{"formula": "quartz (SiO2)", "sg": "P3_221", "case": "O-site S neighboring O-site N, charge -1", "xc": "r²SCAN", "remark": "such values missed their lab check", "initial-state O 1s core-level binding-energy shift relative to the perfect crystal (single atom 2.3 Å from the defect center, lower value of the 2 inequivalent sites at that distance) [eV]": -1.27, "initial-state ΔE_B(O 1s) w.r.t. perfect crystal (one atom at r = 2.3 Å from defect center, higher-valued of 2 site types at this r) [eV]": -1.17, "O 1s binding energy shift relative to defect-free bulk in the initial-state approximation (single atom 2.8 Å from the defect centre) [eV]": -0.82, "O 1s binding energy shift relative to defect-free bulk in the initial-state approximation (single atom 3.2 Å from the defect centre) [eV]": -0.77, "O 1s binding energy shift relative to defect-free bulk in the initial-state approximation (single atom 3.4 Å from the defect centre) [eV]": -1.25, "initial-state O 1s core-level binding-energy shift relative to the perfect crystal (single atom 3.8 Å from the defect center, lower value of the 2 inequivalent sites at that distance) [eV]": -0.84}
{"formula": "monoclinic HfO2", "sg": "P21/c", "case": "Si on Hf's site next to a vacancy of O, charge +2, on the O site with 3 Hf at 2.04 to 2.14 Å and the O site with 4 Hf at 2.14 to 2.25 Å", "xc": "r²SCAN", "remark": "such values missed their lab check", "O 1s binding energy shift relative to defect-free bulk in the initial-state approximation (single atom 0.4 Å from the defect centre) [eV]": 1.09, "O 1s binding energy shift relative to defect-free bulk in the initial-state approximation (single atom 2.3 Å from the defect centre) [eV]": 0.78, "O 1s binding energy shift relative to defect-free bulk in the initial-state approximation (single atom 2.5 Å from the defect centre) [eV]": 0.96, "O 1s binding energy shift relative to defect-free bulk in the initial-state approximation (single atom 2.6 Å from the defect centre) [eV]": -0.28, "O 1s binding energy shift relative to defect-free bulk in the initial-state approximation (single atom 2.7 Å from the defect centre) [eV]": 0.68, "O 1s binding energy shift relative to defect-free bulk in the initial-state approximation (single atom 2.9 Å from the defect centre) [eV]": -0.13}